Calculated properties

HfZrO4 in P-4m2, +3% shear strain between [001] and [110] by MACE-MPA-0+D3(BJ) (machine-learned potential) → E(ε) − E(0) 0.227 meV per atom, σ_shear 0.242 GPa
Rb2Au2Zr2PN3 in Fmm2 by vdW-DF-cx → hole effective mass m_h* harmonically averaged over directions 0.388 m_e
omega-columbium in P6/mmm by PBE (remark: doubtful: the k-mesh, or the interpolation on it, may be too coarse) → DOS within ~0.2 eV of E_F 0.998 states/eV per atom
AuCuAl4 in Cccm, uniaxially strained by -1.2% along [100] by PBE → DOS within ~0.4 eV of E_F 0.349 states/eV per atom, E(ε) − E(0) 0.525 meV per atom, stress along the uniaxial loading direction (positive for tension) -1.584 GPa
barium iron tantalate in P4/mmm by LDA → DOS within ~0.2 eV of E_F 0.264 states/eV per atom, spin polarisation in the vicinity of the Fermi level -42.23 %, isotropic shear modulus μ (Hill approximation) 96.94 GPa, E_Hill 238.7 GPa, stiffness matrix element C11 356.4 GPa, stiffness matrix element C12 103.2 GPa
Pb2HfSnO6 in P4/mmm by PBEsol → CBM effective mass 0.29 m_e
Cs2SBr3I3 in R3m by PBE (remark: doubtful) → CBM effective mass 0.30 m_e
ordered NiGe0.5Si0.5 in Pmc21 by PBEsol → cell length a 3.420 angstrom, unit cell dimension b 5.630 angstrom, lattice parameter c 5.177 angstrom, mass density 7.267 g/cm³, mean NN distance 2.290 angstrom, shortest Si nearest-neighbour distance 2.266 angstrom
ordered Ga0.5Al0.5N in P3m1 by PET-OMat-S (machine-learned potential) → cell volume per atom 11 Å³ per atom
CaAs2O6 in P-31m by r2SCAN → cell volume per atom 12 Å³ per atom
Na2BiPO6 in R-3 by MACE-MPA-0 (machine-learned potential) (remark: without LO-TO splitting) → maximum zone-center phonon frequency (no LO-TO splitting) 595 cm-1
cubic SrNbO3, (001) plane strained biaxially by +1.2% by WC (remark: doubtful: it includes the strain energy of another functional's geometry) → E(ε) − E(0) 11.65 meV per atom